Calculations on a two-dimensional structure of S1 Sn1 with DFT (PBEsol) yield a valence band maximum below the vacuum level of 4.5 eV.